Computed values

Crystal & Case & Theory & Remark & Molybdenum-fluorine distance in the transition-state geometry, for the bond that forms [Å] & Mo–F separation at the saddle point (shortest of 3 bonds broken in the reaction) [Å] & Mo–F separation at the saddle point (longest of 3 bonds broken in the reaction) [Å] & Lower bound on the magnitude of the transition-state imaginary frequency [cm⁻¹] \\
\hline
Mo(110) with 8.0 F per nm² on its terrace & etch step *MoO2F + *F → MoO2F2(g) (the Mo is an adatom, and takes F from the terrace), 1.12 nm² cell & r2SCAN+rVV10 & the saddle covers only part of the step; the saddle may be that of another motion & 3.81 & 1.94 & 4.00 & 114 \\